Cd4S3Se (No. 156), (0001) plane strained biaxially by -1.5% by GLLB-SC -> calculated band-gap energy 1.66 eV
MnCoNi4Al4 (P4mm), +3% biaxial strain in the (001) plane by LAK -> net magnetic moment μ 0.59 Bohr magnetons per atom
ZrGeO4 (Cmmm) by PBE+U -> harmonic average of the effective mass of holes over crystal directions 1.776 m_e
HfTa3C4 (C2/m), +1% biaxial strain in the (100) plane by DFT (PBEsol) -> average DOS within approximately ±0.2 eV of the Fermi level 0.294 states/eV per atom, energy difference ΔE with respect to the unstrained lattice 4.322 meV/atom, mean in-plane normal stress in the tension-positive convention 6.134 GPa
AlGaPSb (No. 160), (0001) plane strained biaxially by -2.25% by MACE-MPA-0 (machine-learned potential) -> mean atomic volume 24.4 Å³/atom
GeSi3 (P3m1), -1% biaxial strain in the (10-10) plane by GFN1-xTB (tight binding) -> mean atomic volume 22.3 Å³/atom
cubic BaTiO3 (Pm-3m) by PET-MAD-S 1.6 (machine-learned potential) -> polycrystalline shear modulus in the Voigt-Reuss-Hill approximation 114.2 GPa, Young's modulus (Voigt–Reuss–Hill average) 279.6 GPa, C11 301.0 GPa, C12 103.0 GPa, C44 125.6 GPa, Poisson's ratio from the Hill-averaged bulk and shear moduli 0.224 [measured: Young's modulus = 120 GPa (cubic, ceramic, above Tc), C11 = 214 GPa (cubic), C12 = 140 GPa (cubic), C44 = 119 GPa (cubic); BaTiO3 (P4mm): shear modulus = 38 GPa (ceramic, 298 K, about 99% dense, ultrasonic), Poisson's ratio = 0.3 (ceramic, approximate value)]
LiCdH2 (P4/mmm), at 10 GPa by MS2 -> calculated band-gap energy 0.00 eV
ScLaO3 (No. 156) by DFT (PBE) -> effective mass of electrons 1.04 m_e
Nb5TaAs3P3 (No. 8) by PET-OMat-S (machine-learned potential) (remark: without LO-TO splitting) -> highest phonon wavenumber at q = 0 (without LO–TO splitting) 384 cm-1
SnHf3S3Se5 (No. 156) by HSE03 -> calculated minimum direct band gap 1.473 eV
Zn2CdMgTe4 (No. 6) by HSE06 hybrid DFT -> calculated minimum direct band gap 2.001 eV
CdPb2S3 (No. 164) by DFT (PBE) (remark: doubtful) -> effective mass of electrons 0.26 m_e
GeSi3C4 (Pmm2), -3% biaxial strain in the (001) plane, other dimensions held by r2SCAN+rVV10 -> average distance from each atom to its closest neighbor 1.845 angstrom, minimum first-shell coordination distance d_min of C 1.522 angstrom, maximum distance from C to its first-shell neighbors 1.662 angstrom
LiSbZr2O6 (No. 123) by DFT (PBE) -> mean atomic volume 13.9 Å³/atom
Zn2CdMgS4 (No. 156), (0001) plane strained biaxially by +0.75% by DFT (PBEsol) -> mean atomic volume 21.5 Å³/atom